| formula | symmetry | functional | result |
|---|---|---|---|
| CaV2Ga4 | I4/mmm | r2SCAN meta-GGA | basal-plane resistivity due to electron-phonon scattering at 300 K 39.26 micro-ohm cm; c-axis electron-phonon resistivity at 300 K 26.40 micro-ohm cm; electron-phonon coupling strength λ 0.298; electron mean free path λ (300 K) 5.747 nm |
| In3AlP3Sb | R3m | MACE-MPA-0 (machine-learned potential) | min. optical phonon freq. at Γ (imag. as negative) 36.65 cm^-1 |